Simulation summary

We ran r²SCAN on In2O3 in Pbcn (at 300 K) and found that its 50% quantile of the κL-weighted phonon frequency distribution is 63 cm-1 and its 90% quantile of the κL-weighted phonon frequency distribution is 159 cm-1.

We ran r2SCAN with spin–orbit coupling on positive charge carriers (holes) in BaGa2As2O7 in R32 and found that its thermopower at 900 K for a doping level of 1e+18 cm⁻³ is 855 μV/K, its thermopower at 900 K for a doping level of 1e+19 cm⁻³ is 656 μV/K, its thermopower at 900 K for a doping level of 1e+20 cm⁻³ is 458 μV/K and its thermopower at 900 K for a doping level of 1e+21 cm⁻³ is 258 μV/K.